Simulation summary

| formula | space group | case | experiment | method | remark | result |
|---|---|---|---|---|---|---|
| monoclinic diarsenic trioxide | P2_1, monoclinic | - | As2O3 (phase not stated): formation enthalpy = -156.4 kcal/mol (298 K) | LDA | doubtful: it includes the strain energy of another functional's geometry | enthalpy of formation -1.4 eV per atom |
| hexagonal NiCo2Ru | P-6m2, hexagonal | (11-20) slab, t_film = 5.1 Å | - | HSE | doubtful: the cells may be in different spin or electronic states, so their differences needn't come from the stated change | D(E) averaged from about 0.2 eV below to about 0.2 eV above EF 0.306 states/eV per atom; electron spin polarization in an energy window around EF -22.97 % |
| β-CsBiS2 | P21/c | - | band gap = 1.43 eV (β, CsSbS2 type) | SCAN+rVV10 | - | theoretical energy band gap 1.8 eV |
| cubic Cu3TiS4 | P-43m, cubic | - | - | GGA-PBEsol | - | D(E) averaged from about 0.4 eV below to about 0.4 eV above EF 0.696 states/eV per atom |